Simulation summary

NaMnV₂Se₄ [R3̄m] | DFT (r2SCAN) | total magnetic moment per atom: 0.00 Bohr magnetons per atom
LuVO₃ [Fddd] | r2SCAN+U | total magnetic moment per atom: 0.00 Bohr magnetons per atom
Ni₂FeSe₄ [Fd3̄m] | DFT (r2SCAN) | total magnetic moment per atom: 0.24 Bohr magnetons per atom
CsInF₄ [P4/mmm] | hybrid DFT (HSE06) | total magnetic moment per atom: 0.00 Bohr magnetons per atom
CsCr₂F₆ [C2/m] | r2SCAN+U | total magnetic moment per atom: 0.78 Bohr magnetons per atom
γ-manganese(III) oxide hydroxide | r2SCAN+U | total magnetic moment per atom: 0.00 Bohr magnetons per atom
rhombohedral caesium germanium bromide | DFT-PBE | total magnetic moment per atom: 0.00 Bohr magnetons per atom
K₂BeFeO₄ [I4̄] | DFT (r2SCAN) | total magnetic moment per atom: 0.00 Bohr magnetons per atom
VIr₃ [Pm3̄m] | DFT (r2SCAN) | total magnetic moment per atom: 0.00 Bohr magnetons per atom
Ca2MnO3 [P-3m1] | r2SCAN+U | total magnetic moment per atom: 0.00 Bohr magnetons per atom
CdSb2O6 [P-31m] | DFT (r2SCAN) | total magnetic moment per atom: 0.00 Bohr magnetons per atom
SmSn4Sb3Te2 [R-3m] | DFT (r2SCAN) (remark: 4f moments left out) | total magnetic moment per atom: 0.00 Bohr magnetons per atom
Pd₂Au₇In₃ [P4/mmm] | DFT (r2SCAN) | total magnetic moment per atom: 0.00 Bohr magnetons per atom
Li₁₃Sb₃Te₂ [C2/m] | DFT-PBEsol | total magnetic moment per atom: 0.00 Bohr magnetons per atom
SrIrSn [P4/nmm] | DFT-PBE | total magnetic moment per atom: 0.00 Bohr magnetons per atom
BaTc2Ge2 [I4/mmm] | DFT (r2SCAN) | total magnetic moment per atom: 0.00 Bohr magnetons per atom
NiPt₂B [C2/m] | DFT (r2SCAN) | total magnetic moment per atom: 0.00 Bohr magnetons per atom
ordered Mg₀.₇₅Zn₀.₂₅Pt [P4/mmm] | DFT (r2SCAN) | total magnetic moment per atom: 0.00 Bohr magnetons per atom
KH₄IF₄ [Amm2] | DFT (r2SCAN) | total magnetic moment per atom: 0.00 Bohr magnetons per atom
NaLaTi2O6 [P4mm] | DFT (r2SCAN) | total magnetic moment per atom: 0.00 Bohr magnetons per atom
Tl3AsTe3 [R3m] | DFT (r2SCAN) | total magnetic moment per atom: 0.00 Bohr magnetons per atom
rhenium(VI) oxide (ReO₃) [P6/mmm] | DFT (r2SCAN) | total magnetic moment per atom: 0.11 Bohr magnetons per atom
Zr2N [P42/mnm] | DFT (r2SCAN) | total magnetic moment per atom: 0.00 Bohr magnetons per atom
Fr3AlCl6 [C2/m] | r2SCAN+rVV10 | total magnetic moment per atom: 0.00 Bohr magnetons per atom